Computed values

Nb2N (P-31m), Pd migration by the interstitial mechanism; PBEsol on r2SCAN geometries (remark: not checked against measurements; a lower, disordered structure isn't counted); barrier to migration parallel to the (001) plane: 0.90 eV; activation energy for migration in three dimensions: 2.48 eV; highest saddle-point energy along the Pd diffusion path relative to bulk Pd: 6.36 eV
a-In-Ga-O (cation ratio In:Ga = 1:2), O atom (bonded to 1 In and 2 Ga at 1.81 to 2.20 Å) (the higher in coupling of 2 such), quenched structure 6, no defects; r2SCAN with semicore states (remark: such values missed their lab check; a learned potential made the glass); electric quadrupole coupling constant C_Q of the O-17 nucleus: 6.53 MHz